Calculated properties

Task: estimate the r²SCAN result for monoclinic diboron trisulfide (C2).
Answer: density 1.70 g/cm³ and cohesive energy 4.72 eV/atom
Experimentally, B2S3 (phase not stated) has a density of 1.93 g/cm³ and a cohesive energy of 4.4 eV per atom (heats of formation).

Task: estimate the r2SCAN+U result for cubic Mn2WO4 (Fd-3m).
Answer: largest atomic moment 4.22 μB, magnetisation 1.09 T and lead of parallel spins over the best other order -83 meV per magnetic atom

Q: What does HSE06 give for Th2N2Te (I4/mmm)?
A: The calculated least direct gap is 2.34 eV.

Task: estimate the r²SCAN result for Zr8C4N3 (C2/m).
Answer: shear modulus 153 GPa and Young's modulus 373 GPa

Q: What does HSE06 give for orthorhombic MoPO4 (Cmcm)?
A: The calculated least direct gap is 3.31 eV.

Task: estimate the r2SCAN+rVV10 result for LuAl3O6 (P21/c).
Answer: density 6.20 g/cm³, energy above competing phases 31 meV/atom and cohesive energy 6.79 eV/atom

Q: What does r2SCAN+rVV10 give for monoclinic InSbO3 (C2)?
A: The formation energy is -1.63 eV/atom.

Q: What does r2SCAN+rVV10 give for orthorhombic MgHgGe (Pnma)?
A: The magnetic moment is 0.00 μB/atom.

Task: estimate the r²SCAN result for rhombohedral V3W5Cu2 (R-3m).
Answer: largest atomic moment 1.42 μB, magnetisation 0.00 T, size of the spin polarisation at Fermi level 0.00 % and lead of parallel spins over the best other order -58 meV per magnetic atom

Task: estimate the r²SCAN result for monoclinic VRu2B (P2_1/m).
Answer: density 9.57 g/cm³, energy above competing phases 79 meV/atom, cohesive energy 6.24 eV/atom and states at Fermi level 0.58 per eV per atom

Task: estimate the r²SCAN result for Be3(BO3)2 (R-3c).
Answer: density 2.65 g/cm³, energy above competing phases 324 meV/atom and cohesive energy 6.19 eV/atom

Q: What does r²SCAN give for TiMo2N4 (Pnnm)?
A: The density is 6.70 g/cm³, the energy above competing phases is -92 meV/atom, the cohesive energy is 6.04 eV/atom and the states at Fermi level is 0.04 per eV per atom.

Q: What does r²SCAN give for hexagonal Ga3AlO3 (P6_3/mmc)?
A: The magnetic moment is 0.00 μB/atom.

Task: estimate the r2SCAN+rVV10 result for CaBiO(PO4) (P-1).
Answer: formation energy -2.57 eV/atom

Q: What does r²SCAN give for tetragonal thulium(II) telluride (I4_1md)?
A: The formation energy is -1.42 eV/atom.

Q: What does r2SCAN+rVV10 give for orthorhombic Sn2GeO6 (P2_12_12_1)?
A: The volume is 10.9 Å³/atom.

Task: estimate the HSEsol result for orthorhombic Na4HgS3 (Amm2).
Answer: volume 26.5 Å³/atom

Task: estimate the r2SCAN+U result for monoclinic Cu2CoScO5 (Pc).
Answer: formation energy -1.75 eV/atom

Q: What does r²SCAN give for Lu3InC (Cmcm)?
A: The largest atomic moment is 0.13 μB, the magnetisation is 0.10 T and the size of the spin polarisation at Fermi level is 3 %.

Q: What does r²SCAN give for orthorhombic CoGaAl (Cmcm)?
A: The calculated band gap is 0.00 eV.

Task: estimate the r²SCAN result for orthorhombic ZrSnSe3 (Pnma).
Answer: shear modulus 13 GPa and Young's modulus 32 GPa

Task: estimate the r2SCAN+rVV10 result for Cu3Ga2Sb3 (P3).
Answer: volume 23.2 Å³/atom

Q: What does r²SCAN give for Ga5C4 (P-1)?
A: The density is 4.72 g/cm³, the energy above competing phases is 42 meV/atom, the cohesive energy is 4.92 eV/atom and the states at Fermi level is 0.15 per eV per atom.

Task: estimate the r2SCAN+U result for orthorhombic Gd2Mn2O7 (Cmc2_1) (remark: the magnetic order is undecided).
Answer: largest atomic moment 6.89 μB, magnetisation 1.88 T and lead of parallel spins over the best other order 0.0 meV per magnetic atom